Calculated properties

CdZnS2 (P3m1), (11-20) surface, 3.9 Å film; PBE0@PBE; electron affinity (EA): 2.90 eV